Q: What does r2SCAN+rVV10 give for the ligand transfer Cl* + HCOOH → HCOO* + HCl, which hands HCOO to a top Hf atom (originally bonded to 4 O and 3 Cl) on chlorinated monoclinic HfO2(-111) surface at a Cl coverage of 9.2 nm⁻² (1.31 nm² slab cell) (remark: a far lower form of the product probably exists; includes the strain of a crowded layer; the product has a lower form)?
A: The product-state length of the new O-Hf bond is 2.21 angstrom.